Computed values

According to DFT (r2SCAN), K2Na2GeO4 in C2/m has a lowest zone-centre optic mode frequency (negative when imaginary) of -181.1 1/cm.
According to DFT-LDA, RuTi$_3$ in Pm$\bar{3}$n has a lowest zone-centre optic mode frequency (negative when imaginary) of 88.48 1/cm.
When unstrained LiAlO2 (phase not stated) is measured, the refractive index is 1.624 (at 589 nm, in the basal plane). According to r2SCAN+D3(BJ), LiAlO2 in I-42d (on the lattice of LiGaO2) has a lowest zone-centre optic mode frequency (negative when imaginary) of 290.3 1/cm, a mean high-frequency relative permittivity of 2.671, a zero-frequency electronic refractive index (directional average) of 1.634 and an extraordinary minus ordinary refractive index of 0.019.
At the DFT (r2SCAN) level, Ga$_4$BSb$_5$ in I$\bar{4}$ shows a lowest zone-centre optic mode frequency (negative when imaginary) of 75.52 1/cm, a lattice thermal conductivity at 300 K, averaged over x, y and z of 23.45 W m-1 K-1, a 300 K lattice thermal conductivity (LTC) transverse to the c axis of 22.88 W m-1 K-1, a lattice thermal conductivity in the c direction at 300 K of 24.57 W m-1 K-1 and a mean phonon thermal conductivity κ$_{ph}$ at 300 K, excluding phonon-isotope scattering of 23.82 W m-1 K-1.
At the DFT (PBEsol) level, In2Ga2PAs3 in P3m1 (+3.6% uniaxial strain along [0001], other dimensions held) shows a lowest zone-centre optic mode frequency (negative when imaginary) of 39.17 1/cm.
At the HISS level, GaPt$_2$TiCa in I$\bar{4}$m2 shows a lowest zone-centre optic mode frequency (negative when imaginary) of 97.27 1/cm.
At the MACE-MPA-0 (machine-learned potential) level, AgPdNb$_4$ in Cmmm (cell parameters taken from Zr$_4$PdAg) shows a lowest zone-centre optic mode frequency (negative when imaginary) of -63.97 1/cm.
At the rVV10 level, 1T-VSe2 in P-3m1 (+4.5% shear strain between [1-100] and [11-20]) shows a lowest zone-centre optic mode frequency (negative when imaginary) of 132.8 1/cm.
At the DFT (PBEsol) level, TiZr$_2$Zn in P4/mmm (remark: doubtful: it relaxed to a cell whose proportions differ from the given one's by over 8%) shows a lowest zone-centre optic mode frequency (negative when imaginary) of 120.6 1/cm, a phonon-induced electrical resistivity parallel to the basal plane at 300 K of 40.65 μΩ-cm, a c-axis electron-phonon resistivity at 300 K of 91.27 μΩ-cm, a λ$_e$-ph of 0.754 and an average distance an electron travels between collisions at 300 K of 2.406 nm.
At the hybrid DFT (HSE06) level, NiCoB$_2$ in Amm2 shows a lowest zone-centre optic mode frequency (negative when imaginary) of 244.7 1/cm.
According to MACE-MPA-0+D3(BJ) (machine-learned potential), TeAsI in P6$_3$mc has a lowest zone-centre optic mode frequency (negative when imaginary) of 18.09 1/cm.
At the CHGNet 0.3.0+D3(BJ) (machine-learned potential) level, beta-As2Te3 in R-3m (-3% uniaxial strain along [0001]) shows a lowest zone-centre optic mode frequency (negative when imaginary) of 16.67 1/cm.
At the DFT (r2SCAN) level, In$_2$HgZnF$_{10}$ in P$\bar{1}$ shows a lowest zone-centre optic mode frequency (negative when imaginary) of -45.79 1/cm, a mean high-frequency relative permittivity of 2.466 and a zero-frequency electronic refractive index (directional average) of 1.570.
At the PET-OMat-S (machine-learned potential) level, Al$_2$Co$_3$W in P4/mmm (+1.5% biaxial (001) strain at constant perpendicular cell length) shows a lowest zone-centre optic mode frequency (negative when imaginary) of 117.5 1/cm.
At the HISS level, GaRhSr in P4/nmm ((001) biaxial strain, ε = +0.75%) shows a lowest zone-centre optic mode frequency (negative when imaginary) of 92.87 1/cm.
According to HISS, AlZn$_3$ in C2/m ((010) biaxial strain, ε = -1%) has a lowest zone-centre optic mode frequency (negative when imaginary) of 80.93 1/cm.
At the DFT (PBEsol) level, HfTiSi2S8 in I-4m2 (-2.25% uniaxial strain along [100]) shows a lowest zone-centre optic mode frequency (negative when imaginary) of -64.56 1/cm.
According to DFT (PBEsol), BaNa$_2$SiTe$_4$ in I$\bar{4}$2m (remark: doubtful: two programs disagree under PBEsol) has a lowest zone-centre optic mode frequency (negative when imaginary) of 33.58 1/cm.
At the MACE-MPA-0 (machine-learned potential) level, rock-salt zirconium nitride in Fm$\bar{3}$m ((111) biaxial strain, ε = -1.6%) shows a lowest zone-centre optic mode frequency (negative when imaginary) of 425.0 1/cm.
According to DFT (PBEsol), HfZn$_3$Mg$_3$O$_8$ in C2/m has a lowest zone-centre optic mode frequency (negative when imaginary) of 55.98 1/cm, a mean high-frequency relative permittivity of 4.214 and a zero-frequency electronic refractive index (directional average) of 2.053.
At the hybrid DFT (HSE06) level, AlGaB$_2$P$_4$ in Amm2 ((001) biaxial strain, ε = -2%) shows a lowest zone-centre optic mode frequency (negative when imaginary) of 108.0 1/cm.
At the DFT-LDA level, D022 tantalum trialuminide in I4/mmm (applied [100]–[001] shear of +2.25%) shows a lowest zone-centre optic mode frequency (negative when imaginary) of 162.3 1/cm.
According to DFT (r2SCAN), ScVO$_4$ (scandium vanadate) in P2/c (P = 3 GPa) has a lowest zone-centre optic mode frequency (negative when imaginary) of 104.6 1/cm, a mean high-frequency relative permittivity of 6.071 and a zero-frequency electronic refractive index (directional average) of 2.464.
At the hybrid DFT (HSE06) level, Pt$_2$VNb in P4/mmm shows a lowest zone-centre optic mode frequency (negative when imaginary) of 90.75 1/cm.
At the HSE12s level, delta′-dititanium nitride in I4$_1$/amd shows a lowest zone-centre optic mode frequency (negative when imaginary) of 231.9 1/cm.
According to PET-OMAD-S (machine-learned potential), PdPtHf$_4$ in P4/mmm (uniaxial strain ε = +1.2% along [001]) has a lowest zone-centre optic mode frequency (negative when imaginary) of 62.02 1/cm.
At the HSE12s level, PtGe$_2$ (platinum digermanide) in Fm$\bar{3}$m shows a lowest zone-centre optic mode frequency (negative when imaginary) of 167.4 1/cm.
According to hybrid DFT (HSE06), MoGeO$_2$ in C2/m has a lowest zone-centre optic mode frequency (negative when imaginary) of 82.35 1/cm.
At the DFT (PBEsol) level, CdAg$_2$SiSeTe$_3$ in Cm ((100) biaxial strain, ε = -1.2%) shows a lowest zone-centre optic mode frequency (negative when imaginary) of 23.45 1/cm.
At the DFT (PBEsol) level, AlBN$_2$ in Pmn2$_1$ (P = 12 GPa) shows a lowest zone-centre optic mode frequency (negative when imaginary) of 281.4 1/cm, a lattice thermal conductivity at 300 K, averaged over x, y and z of 115.5 W m-1 K-1 and a mean phonon thermal conductivity κ$_{ph}$ at 300 K, excluding phonon-isotope scattering of 118.4 W m-1 K-1.
According to DFT (r2SCAN), Pt$_3$Ir$_5$ in P4/mmm (P = 7.5 GPa) has a lowest zone-centre optic mode frequency (negative when imaginary) of 52.57 1/cm.
At the DFT (PBEsol) level, Fe8Co2GaSn in I4/mmm shows a lowest zone-centre optic mode frequency (negative when imaginary) of 119.7 1/cm.